compound & space group & case & method & remark & result & lab value \\
\hline
Mo4S3Se5 & P3m1 & W substituting for Mo (site 1 of 4), 1 in 12 & LDA & - & calculated widest band gap in the vicinity of the Fermi level 0.217 eV; calculated electronic gap between occupied and empty levels 0.217 eV & - \\
YAlO3 & R32 & Zn substituting for Al, 1 in 8 & r2SCAN & - & lattice parameter along the a axis 5.365 Å; c 13.91 Å; ⟨d⟩ from the doped site to its 6 NNs 2.199 Å; change in average atomic volume 1.643 % & - \\
InGaN2 & Pmc21 & (010) surface, 17.5 Å film & PW91 & - & EA 4.4 eV & - \\
Sn2PbGeSi4O16 & No. 8 & - & PBE & doubtful: it includes the strain energy of another functional's geometry & formation energy from the elements -1.8 eV atom⁻¹ & - \\
Cd2TeSe & P-4m2 & - & bond-order (force field) & - & elastic-constant Debye temperature TD 190.8 K & - \\
CoPtNi & No. 156 & - & PET-OMat-S (machine-learned potential) & - & volume 13 A^3/atom & - \\
MoWSi4 & No. 65 & - & PBEsol & - & volume 13 A^3/atom & - \\
wurtzite AlSb & P63mc & - & PBE0@PBE & - & calculated energy gap 2.3 eV & AlSb (zincblende, F-43m): band gap = 1.63 eV \\